First-principles data

When CH2NC* → CH2* + CN* over the Si-terminated (011) facet of RhSi (MnP-type structure, b < a < c) is calculated with harmonic transition-state theory on rev-vdW-DF2 (remark: this method missed its lab check on barriers), the log10 of the forward rate constant in s⁻¹ (200 °C) is -0.1, the log10 of the forward rate constant in s⁻¹ (300 °C) is 2.5, the log10 of the forward rate constant in s⁻¹ (400 °C) is 4.3 and the log10 of the backward rate constant in s⁻¹ (300 °C, per site at unit coverages) is 2.4.
When the reaction EtCpH* → (EtCp)* + H* on Si-terminated CoSi2(111) (EtCpH: 1-ethylcyclopentadiene) is calculated with harmonic transition-state theory on RPBE//rev-vdW-DF2 (remark: the reactant is unbound in this method, so this means little), the log10 of the forward rate constant in s⁻¹ (200 °C) is 11.1, the log10 of the forward rate constant in s⁻¹ (300 °C) is 11.8 and the log10 of the forward rate constant in s⁻¹ (400 °C) is 12.3.
We ran harmonic transition-state theory on rev-vdW-DF2 on the decomposition CH2CH* → C2H2* + H* over Ni-terminated δ-Ni2Si(100), indexed with b < a < c (remark: this method missed its lab check on barriers) and found that its log10 of the forward rate constant in s⁻¹ (200 °C) is 3.4, its log10 of the forward rate constant in s⁻¹ (300 °C) is 5.1, its log10 of the forward rate constant in s⁻¹ (400 °C) is 6.3 and its log10 of the backward rate constant in s⁻¹ (300 °C, per site at unit coverages) is 7.4.
When the reaction Al(acac)(CH3)2* → Al(acac)(CH3)* + CH3* on Al/Sc-terminated Al3Sc(111) (acac: acetylacetonate) is calculated with harmonic transition-state theory on optB88-vdW//rev-vdW-DF2 (remark: the same calculation in rev-vdW-DF2 missed its lab check on barriers), the log10 of the forward rate constant in s⁻¹ (200 °C) is 3.9, the log10 of the forward rate constant in s⁻¹ (300 °C) is 5.6, the log10 of the forward rate constant in s⁻¹ (400 °C) is 6.9, the log10 of the backward rate constant in s⁻¹ (300 °C, per site at unit coverages) is 5.3 and the log10 of the reaction probability per collision from the gas (300 °C) is -0.4.
When the loss of one O atom from adsorbed CCO to the Rh(111) surface, leaving C2* and O*, at an oxygen precoverage of 7.9 atoms per nm² (periodic surface cell of 1.01 square nanometres) is calculated with harmonic transition-state theory on r²SCAN+rVV10//rev-vdW-DF2 (remark: the same calculation in rev-vdW-DF2 missed its lab check on clean surfaces' barriers; the layer rearranges into a higher form than its reference, and a lower one may exist; the search may have missed a lower arrangement of the layer; the slab's lower magnetic state isn't used), the log10 of the forward rate constant in s⁻¹ (200 °C) is -24.3, the log10 of the forward rate constant in s⁻¹ (300 °C) is -18.0, the log10 of the forward rate constant in s⁻¹ (400 °C) is -13.6 and the log10 of the backward rate constant in s⁻¹ (300 °C, per site at unit coverages) is 4.7.
We ran harmonic transition-state theory on rev-vdW-DF2 on the reaction Ru(EtCp)(dmpd)* → Ru(EtCp)* + dmpd* on Ru(10-11) (dmpd: 2,4-dimethylpentadienyl) (remark: this method missed its lab check on barriers; the path may rise further; only an estimate, as no saddle converged) and found that its log10 of the forward rate constant in s⁻¹ (200 °C) is 8.2, its log10 of the forward rate constant in s⁻¹ (300 °C) is 9.0, its log10 of the forward rate constant in s⁻¹ (400 °C) is 9.6, its log10 of the backward rate constant in s⁻¹ (300 °C, per site at unit coverages) is -21.5 and its log10 of the reaction probability per collision from the gas (300 °C) is 0.0.
We ran harmonic transition-state theory on optB88-vdW//rev-vdW-DF2 on CH2CH2CCCHCHC* → CHCH2CCCHCHC* + H* on Ir(211) (remark: the same calculation in rev-vdW-DF2 missed its lab check on barriers) and found that its log10 of the forward rate constant in s⁻¹ (200 °C) is 9.6, its log10 of the forward rate constant in s⁻¹ (300 °C) is 10.2, its log10 of the forward rate constant in s⁻¹ (400 °C) is 10.7 and its log10 of the backward rate constant in s⁻¹ (300 °C, per site at unit coverages) is 7.2.
When the surface reaction BH3(ads) + Cl(ads) → BH2(ads) + HCl(ads) on Cu(111) is calculated with harmonic transition-state theory on rev-vdW-DF2 (remark: this method missed its lab check on barriers), the log10 of the forward rate constant in s⁻¹ (200 °C, per site at unit coverages) is -2.6, the log10 of the forward rate constant in s⁻¹ (300 °C, per site at unit coverages) is 0.3, the log10 of the forward rate constant in s⁻¹ (400 °C, per site at unit coverages) is 2.3 and the log10 of the backward rate constant in s⁻¹ (300 °C, per site at unit coverages) is 11.3.
We ran harmonic transition-state theory on optB88-vdW//rev-vdW-DF2 on AlO* + * → Al* + O* on Mo(111), with * a surface site (remark: the same calculation in rev-vdW-DF2 missed its lab check on barriers; the barrier may be too low, as DFT didn't follow the whole path) and found that its log10 of the forward rate constant in s⁻¹ (200 °C) is 5.2, its log10 of the forward rate constant in s⁻¹ (300 °C) is 6.6, its log10 of the forward rate constant in s⁻¹ (400 °C) is 7.5 and its log10 of the backward rate constant in s⁻¹ (300 °C, per site at unit coverages) is 7.3.
When the fragmentation of surface-bound Al(CH3CH(CH2)CH3)F2 into AlF2 and CH3CH(CH2)CH3 adsorbates on the aluminum-terminated (110) facet of Al3Ti is calculated with harmonic transition-state theory on optB88-vdW//rev-vdW-DF2 (remark: the same calculation in rev-vdW-DF2 missed its lab check on barriers; an earlier saddle may be higher; no saddle was found on the path), the log10 of the forward rate constant in s⁻¹ (200 °C) is 7.8, the log10 of the forward rate constant in s⁻¹ (300 °C) is 8.9, the log10 of the forward rate constant in s⁻¹ (400 °C) is 9.7, the log10 of the backward rate constant in s⁻¹ (300 °C, per site at unit coverages) is 13.0 and the log10 of the reaction probability per collision from the gas (300 °C) is 0.0.
When the surface reaction CH3CH(CH3)NCCH2_ads → CH3CH(CH3)N_ads + CH2C_ads at the Al/Ni-terminated (110) surface of NiAl is calculated with harmonic transition-state theory on RPBE//rev-vdW-DF2, the log10 of the forward rate constant in s⁻¹ (200 °C) is 0.9, the log10 of the forward rate constant in s⁻¹ (300 °C) is 3.0, the log10 of the forward rate constant in s⁻¹ (400 °C) is 4.5, the log10 of the backward rate constant in s⁻¹ (300 °C, per site at unit coverages) is 0.2 and the log10 of the reaction probability per collision from the gas (300 °C) is -13.2.
When the transfer of one hydrogen atom from adsorbed Mo(NH3)F3 to the Mo/N-terminated β-Mo2N(001) surface to leave adsorbed Mo(NH2)F3 is calculated with harmonic transition-state theory on optB88-vdW//rev-vdW-DF2 (remark: the same calculation in rev-vdW-DF2 missed its lab check on barriers), the log10 of the forward rate constant in s⁻¹ (200 °C) is 5.8, the log10 of the forward rate constant in s⁻¹ (300 °C) is 6.8, the log10 of the forward rate constant in s⁻¹ (400 °C) is 7.5 and the log10 of the backward rate constant in s⁻¹ (300 °C, per site at unit coverages) is -1.6.
We ran harmonic transition-state theory on optB88-vdW//rev-vdW-DF2 on Ta(NH2)I3* → Ta(NH)I3* + H* on the N-terminated ε-TaN(10-11) surface (remark: the same calculation in rev-vdW-DF2 missed its lab check on barriers; the barrier may be far too high, as the path may not begin at the reactant's lowest pose; no saddle was found on the path; a reactant or product has no intact minimum; further bonds break past the saddle) and found that its log10 of the forward rate constant in s⁻¹ (200 °C) is 6.1, its log10 of the forward rate constant in s⁻¹ (300 °C) is 7.4 and its log10 of the forward rate constant in s⁻¹ (400 °C) is 8.3.
When the reaction Co(tmeda)Cl2* + SiCl3* → Co(tmeda)Cl* + SiCl4* on Co/Si-terminated CoSi(100) (tmeda: tetramethylethylenediamine) is calculated with harmonic transition-state theory on RPBE//rev-vdW-DF2 (remark: the saddle has no imaginary mode on a rigid slab; the barrier may be far too high, as the path may not begin at the reactant's lowest pose), the log10 of the forward rate constant in s⁻¹ (200 °C, per site at unit coverages) is -5.6, the log10 of the forward rate constant in s⁻¹ (300 °C, per site at unit coverages) is -2.2, the log10 of the forward rate constant in s⁻¹ (400 °C, per site at unit coverages) is 0.2 and the log10 of the backward rate constant in s⁻¹ (300 °C, per site at unit coverages) is 6.7.
When the reaction H2* + F* → HF* + H* on Si/Ti-terminated C54-TiSi2(131) (axes a < b < c) is calculated with harmonic transition-state theory on optB88-vdW//rev-vdW-DF2 (remark: the same calculation in rev-vdW-DF2 missed its lab check on barriers), the log10 of the forward rate constant in s⁻¹ (200 °C, per site at unit coverages) is -5.2, the log10 of the forward rate constant in s⁻¹ (300 °C, per site at unit coverages) is -2.2, the log10 of the forward rate constant in s⁻¹ (400 °C, per site at unit coverages) is -0.2 and the log10 of the backward rate constant in s⁻¹ (300 °C, per site at unit coverages) is 11.3.
We ran harmonic transition-state theory on RPBE//rev-vdW-DF2 on the reaction AlH2(hfac)* → AlH(hfac)* + H* on Al-terminated θ-CuAl2(001) (hfac: hexafluoroacetylacetonate) and found that its log10 of the forward rate constant in s⁻¹ (200 °C) is 7.6, its log10 of the forward rate constant in s⁻¹ (300 °C) is 8.6, its log10 of the forward rate constant in s⁻¹ (400 °C) is 9.3, its log10 of the backward rate constant in s⁻¹ (300 °C, per site at unit coverages) is 7.0 and its log10 of the reaction probability per collision from the gas (300 °C) is -1.5.
We ran harmonic transition-state theory on r²SCAN+rVV10//rev-vdW-DF2 on the reaction TiHCpCl2* → TiCpCl2* + H* on Al-terminated γ-TiAl(110) (remark: the same calculation in rev-vdW-DF2 missed its lab check on barriers; the energy of spin polarization is rev-vdW-DF2's; no saddle was found on the path; the slab's lower magnetic state isn't used) and found that its log10 of the forward rate constant in s⁻¹ (200 °C) is 12.9, its log10 of the forward rate constant in s⁻¹ (300 °C) is 13.0, its log10 of the forward rate constant in s⁻¹ (400 °C) is 13.1 and its log10 of the backward rate constant in s⁻¹ (300 °C, per site at unit coverages) is 11.0.
When the reaction Ti(N(CH3)2)2(NH3)* → Ti(N(CH3)2)2* + NH3* on N/Ti-terminated TiN(100) is calculated with harmonic transition-state theory on rev-vdW-DF2 (remark: this method missed its lab check on barriers), the log10 of the forward rate constant in s⁻¹ (200 °C) is 7.0, the log10 of the forward rate constant in s⁻¹ (300 °C) is 8.0, the log10 of the forward rate constant in s⁻¹ (400 °C) is 8.7 and the log10 of the backward rate constant in s⁻¹ (300 °C, per site at unit coverages) is 7.4.
When the reaction CH3CH2CH2C* → CH3CH2CHC* + H* on Al/Rh-terminated RhAl(110) is calculated with harmonic transition-state theory on rev-vdW-DF2 (remark: this method missed its lab check on barriers), the log10 of the forward rate constant in s⁻¹ (200 °C) is 8.3, the log10 of the forward rate constant in s⁻¹ (300 °C) is 9.0, the log10 of the forward rate constant in s⁻¹ (400 °C) is 9.5 and the log10 of the backward rate constant in s⁻¹ (300 °C, per site at unit coverages) is 6.4.